First-principles data

Q: What does optB88-vdW give for W2MoSiC4 in P3m1 (P3m1 order with 40% unlike pairs) (remark: doubtful: it includes the strain energy of another functional's geometry)?
A: The energy relative to the P3m1 order with 20% unlike pairs is 1.188 meV/atom.

Task: estimate the DFT (LDA) result for WTiSi2C4 in P3m1, trigonal (P3m1 site ordering, fraction of unlike pairs = 10%) (remark: doubtful: it includes the strain energy of another functional's geometry).
Answer: energy relative to the P3m1 order with 20% unlike pairs -4.269 meV/atom

Task: estimate the DFT-HSE06 result for TaMoSi2C4 in P3m1, trigonal (P3m1 site ordering, fraction of unlike pairs = 30%) (remark: doubtful: it includes the strain energy of another functional's geometry).
Answer: energy relative to the P3m1 order with 20% unlike pairs 64.32 meV/atom